Task: estimate the r²SCAN shifted to the HSE06 gap result for monoclinic BaSr(CO3)2 (space group C2/c).
Answer: refractive index at long wavelengths 1.63, electronic permittivity 2.65, refractive index at 589 nm 1.64, birefringence at long wavelengths 0.151, birefringence at 589 nm 0.159 and Abbe number 65

Q: What does r²SCAN shifted to the HSE06 gap give for cubic barium aluminum tantalate (space group Fm-3m)?
A: The refractive index at long wavelengths is 2.05, the electronic permittivity is 4.19, the refractive index at 589 nm is 2.09, the Abbe number is 39, the onset of direct absorption at 1 per μm is 5.38 eV and the calculated onset above band gap is 0.20 eV.

Q: What does r²SCAN shifted to the HSE06 gap give for orthorhombic YMoN3 (space group Pmc21)?
A: The refractive index at long wavelengths is 2.92, the electronic permittivity is 8.55, the refractive index at 589 nm is 3.19, the birefringence at long wavelengths is 0.348, the birefringence at 589 nm is 0.434 and the onset of direct absorption at 1 per μm is 2.75 eV.

Task: estimate the r²SCAN+rVV10 shifted to the HSE06 gap result for monoclinic Ho(C2O4)F·4H2O (space group C2/c).
Answer: refractive index at long wavelengths 1.50, electronic permittivity 2.25, refractive index at 589 nm 1.51, birefringence at long wavelengths 0.079, birefringence at 589 nm 0.083 and Abbe number 61

Q: What does r²SCAN+U+rVV10 shifted to the HSE06 gap give for tetragonal Cu2CoBr4 (space group I-42m)?
A: The refractive index at long wavelengths is 2.06, the electronic permittivity is 4.25, the refractive index at 589 nm is 2.18, the birefringence at long wavelengths is 0.038, the birefringence at 589 nm is 0.077 and the Abbe number is 7.8.

Q: What does r²SCAN+U shifted to the HSE06 gap give for cubic Tl2ZnCoF6 (space group Fm-3m)?
A: The refractive index at long wavelengths is 1.82, the electronic permittivity is 3.31, the refractive index at 589 nm is 1.85, the Abbe number is 35, the onset of direct absorption at 1 per μm is 5.11 eV and the calculated onset above band gap is 0.38 eV.

Task: estimate the r²SCAN+rVV10 shifted to the HSE06 gap result for monoclinic BaAs2S4 (space group P21/c).
Answer: refractive index at long wavelengths 2.68, electronic permittivity 7.17, refractive index at 589 nm 2.95, birefringence at long wavelengths 0.105, birefringence at 589 nm 0.153 and onset of direct absorption at 1 per μm 2.50 eV

Task: estimate the r²SCAN+rVV10 shifted to the HSE06 gap result for monoclinic Rb2YScSe4 (space group P2/m).
Answer: refractive index at long wavelengths 2.32, electronic permittivity 5.40, refractive index at 589 nm 2.50, birefringence at long wavelengths 0.125, birefringence at 589 nm 0.187 and onset of direct absorption at 1 per μm 3.21 eV

Task: estimate the r²SCAN+rVV10 shifted to the HSE06 gap result for CuSbTe2 (space group Pnma).
Answer: refractive index at long wavelengths 4.31, electronic permittivity 18.6, refractive index at 589 nm 4.84, birefringence at long wavelengths 0.735, birefringence at 589 nm 0.466 and onset of direct absorption at 1 per μm 1.08 eV

Task: estimate the r²SCAN+U shifted to the HSE06 gap result for CoMn5(PO4)6 (space group P1).
Answer: refractive index at long wavelengths 2.00, electronic permittivity 4.01, refractive index at 589 nm 2.33, birefringence at long wavelengths 0.077, birefringence at 589 nm 0.253 and onset of direct absorption at 1 per μm 2.12 eV

Q: What does r²SCAN shifted to the HSE06 gap+SOC give for trigonal TlPbYCl6 (space group P-31c)?
A: The refractive index at long wavelengths is 1.88, the electronic permittivity is 3.54, the refractive index at 589 nm is 1.94, the birefringence at long wavelengths is 0.055, the birefringence at 589 nm is 0.062 and the Abbe number is 21.

Q: What does r²SCAN shifted to the HSE06 gap give for cubic Rb3AlH6 (space group Fm-3m)?
A: The refractive index at long wavelengths is 1.71, the electronic permittivity is 2.92, the refractive index at 589 nm is 1.75, the Abbe number is 26, the onset of direct absorption at 1 per μm is 4.51 eV and the calculated onset above band gap is 0.74 eV.

Task: estimate the r²SCAN+U+rVV10 shifted to the HSE06 gap result for triclinic AgFe2Br6Cl2 (space group P-1).
Answer: refractive index at long wavelengths 2.32, electronic permittivity 5.40, refractive index at 589 nm 2.18, birefringence at long wavelengths 0.444, birefringence at 589 nm 0.284 and onset of direct absorption at 1 per μm 1.11 eV

Task: estimate the r²SCAN+rVV10 shifted to the HSE06 gap result for C4H6CdClN3O3S (space group P-1).
Answer: refractive index at long wavelengths 1.71, electronic permittivity 2.93, refractive index at 589 nm 1.73, birefringence at long wavelengths 0.137, birefringence at 589 nm 0.146 and Abbe number 53

Q: What does r²SCAN shifted to the HSE06 gap give for tetragonal BaCaF4 (space group I41/amd)?
A: The refractive index at long wavelengths is 1.49, the electronic permittivity is 2.23, the refractive index at 589 nm is 1.50, the birefringence at long wavelengths is 0.004, the birefringence at 589 nm is 0.005 and the Abbe number is 95.

Q: What does r²SCAN+rVV10 shifted to the HSE06 gap give for tetragonal Cs2PdBrCl5 (space group I4mm)?
A: The refractive index at long wavelengths is 2.05, the electronic permittivity is 4.21, the refractive index at 589 nm is 2.26, the birefringence at long wavelengths is 0.080, the birefringence at 589 nm is 0.139 and the onset of direct absorption at 1 per μm is 2.62 eV.